Computed values

monoclinic HfO2 (space group #14), lanthanum atom occupying a hafnium lattice site paired with a niobium atom occupying a hafnium lattice site (La_Hf–Nb_Hf), charge -1, spin 1/2, about C1 symmetry, nucleus: O with 1 Nb at 2.04 Å and 2 Hf at 2.07 to 2.12 Å, 2.04 Å from the atom with the most spin / PBEsol on HSE06 geometries (remark: the sign means little, as η is near 1) / ¹⁷O NQCC 1.49 MHz